Computed values

AuSbSeTe in R3m by revPBE => density of states within about 0.2 eV of the Fermi level 0.327 states/eV per atom
TaZn3 in Pm-3m by r2SCAN meta-GGA => density of states within about 0.2 eV of the Fermi level 0.299 states/eV per atom, mean Fermi velocity 6.158 10⁵ m/s
S4TaW in P-6m2 by optB88-vdW => density of states within about 0.2 eV of the Fermi level 0.403 states/eV per atom
Cd2InSbO2 in I4/mmm, at 7.5 GPa by r2SCAN meta-GGA => density of states within about 0.2 eV of the Fermi level 0.093 states/eV per atom
Nb6NiZn in Pm-3 by LAK => density of states within about 0.2 eV of the Fermi level 1.329 states/eV per atom
CsCl-type AuTi by DFT (PBE) => density of states within about 0.2 eV of the Fermi level 1.815 states/eV per atom, mean Fermi velocity 2.540 10⁵ m/s
BaZrAl8 in C2/m, +2.4% uniaxial strain along [010] by DFT (PBEsol) => density of states within about 0.2 eV of the Fermi level 0.401 states/eV per atom, uniaxial stress, positive in tension 1.392 GPa
AlC5Ta3Zr in R3m by WC => density of states within about 0.2 eV of the Fermi level 0.222 states/eV per atom
ditantalum boride (Ta2B) in P-3m1 by WC => density of states within about 0.2 eV of the Fermi level 0.702 states/eV per atom, mean Fermi velocity 4.027 10⁵ m/s
zirconium carbide (ZrC) in P63mc by r2SCAN meta-GGA (remark: doubtful) => density of states within about 0.2 eV of the Fermi level 0.052 states/eV per atom
In2PCl in R-3m by DFT-LDA => density of states within about 0.2 eV of the Fermi level 0.385 states/eV per atom
half-Heusler MgPtSb in F-43m by DFT-LDA => density of states within about 0.2 eV of the Fermi level 0.411 states/eV per atom, mean Fermi velocity 8.088 10⁵ m/s
Mn3Ga in Pm, -0.75% biaxial strain in the (001) plane by DFT (PBE) => density of states within about 0.2 eV of the Fermi level 0.903 states/eV per atom, largest spin moment on one atom 2.271 μB [experiment: unstrained Mn3Ga (D0_22, I4/mmm): ordered moment = 3.29 μB (for Mn, 2b site, total magnitude, tilted 21 deg from c-axis, neutron diffraction)]
rock salt yttrium antimonide by DFT (PBE) => density of states within about 0.2 eV of the Fermi level 0.144 states/eV per atom, shear modulus (Hill average) 35.14 GPa, Young's modulus (Hill average) 88.21 GPa, elastic constant C11 144.6 GPa, elastic constant C12 17.71 GPa, elastic constant C44 23.14 GPa
I2SSi in C2/m by DFT (PBE) => density of states within about 0.2 eV of the Fermi level 0.449 states/eV per atom
CoNiSi in F-43m by DFT (PBEsol) => density of states within about 0.2 eV of the Fermi level 1.498 states/eV per atom, mean Fermi velocity 2.035 10⁵ m/s, spin polarisation near the Fermi level -61.89 %, largest spin moment on one atom 1.062 μB
NbO6Sr2Ti in P4/mmm by RPBE (remark: doubtful: the k-mesh, or the interpolation on it, may be too coarse) => density of states within about 0.2 eV of the Fermi level 0.209 states/eV per atom
GeI2In2Pb, two-dimensional structure by DFT (PBE) => density of states within about 0.2 eV of the Fermi level 0.511 states/eV per atom
TaNbN2 in Imm2, -3% biaxial strain in the (100) plane by PW91 => density of states within about 0.2 eV of the Fermi level 0.073 states/eV per atom, energy relative to the unstrained cell 47.52 meV/atom, mean in-plane stress, positive in tension -23.85 GPa
BiO3Ru in R3m by revPBE => density of states within about 0.2 eV of the Fermi level 0.528 states/eV per atom, largest spin moment on one atom 0.483 μB
Ti2Ta2NbCo5 in P4/mmm, +3% biaxial strain in the (110) plane by WC => density of states within about 0.2 eV of the Fermi level 1.076 states/eV per atom
calcite-type VBO3 in R-3c, -0.5% biaxial strain in the (0001) plane by DFT (PBE) => density of states within about 0.2 eV of the Fermi level 0.425 states/eV per atom, spin polarisation near the Fermi level 100 %, largest spin moment on one atom 1.590 μB, energy relative to the unstrained cell 0.585 meV/atom, mean in-plane stress, positive in tension -2.003 GPa
ThCr2Si2-type Ba122, uniaxially strained by +1.6% along [001] by DFT (PBE) => density of states within about 0.2 eV of the Fermi level 0.738 states/eV per atom, energy relative to the unstrained cell 0.911 meV/atom, uniaxial stress, positive in tension 0.838 GPa
GaSbSeTe2 in Imm2, uniaxially strained by +0.5% along [001] by PBE+D3 (remark: doubtful) => density of states within about 0.2 eV of the Fermi level 0.343 states/eV per atom
Pt2Se6Zr in P-3m1, using the TiPt2Se6 cell parameters by DFT (PBEsol) => density of states within about 0.2 eV of the Fermi level 0.165 states/eV per atom
perovskite strontium cobaltite, under biaxial strain of +1% in the (001) plane, other dimensions fixed by RPBE => density of states within about 0.2 eV of the Fermi level 0.707 states/eV per atom, spin polarisation near the Fermi level -75.48 %, largest spin moment on one atom 1.777 μB [experiment: unstrained SrCoO3 (cubic perovskite, Pm-3m): ordered moment = 2.1 μB (polycrystal, for Co, electrochemical synthesis)]
cubic Laves phase Ir2Y by PW91 => density of states within about 0.2 eV of the Fermi level 0.603 states/eV per atom
Al3CuLa in I4mm by r2SCAN meta-GGA => density of states within about 0.2 eV of the Fermi level 0.266 states/eV per atom
Pb5C4Ge in P3m1 by rev-vdW-DF2 => density of states within about 0.2 eV of the Fermi level 0.221 states/eV per atom
rock salt gallium arsenide in Fm-3m by DFT (PBE) => density of states within about 0.2 eV of the Fermi level 0.578 states/eV per atom, mean Fermi velocity 9.144 10⁵ m/s, shear modulus (Hill average) 21.42 GPa, Young's modulus (Hill average) 58.57 GPa, energy relative to the wurtzite structure 298.6 meV/atom [experiment: GaAs (F-43m): shear modulus = 46.6 GPa; GaAs (zincblende, F-43m): Young's modulus = 120 GPa]
Se4Ta in P4/mcc by DFT (PBEsol) => density of states within about 0.2 eV of the Fermi level 0.252 states/eV per atom, shear modulus (Hill average) 36.91 GPa, Young's modulus (Hill average) 90.57 GPa, elastic constant C11 121.8 GPa, elastic constant C12 29.46 GPa, elastic constant C13 13.90 GPa
MoReS2Se2 in P-6m2, uniaxially strained by +0.75% along [11-20] by optB88-vdW => density of states within about 0.2 eV of the Fermi level 0.518 states/eV per atom, energy relative to the unstrained cell 0.662 meV/atom, uniaxial stress, positive in tension 0.991 GPa